Simulation summary

TiHfTaGe₆ (titanium hafnium tantalum germanide) (P2) was studied in r2SCAN, where its density of states N(E) averaged over approximately E_F ± 0.4 eV equals 0.302 states/eV per atom, its highest Γ-point phonon frequency of the simulation cell equals 275.5 cm^-1 and its mixing energy relative to TiTa₂Ge₆ and TiHf₂Ge₆ in the C222 structure equals -4.848 meV/atom.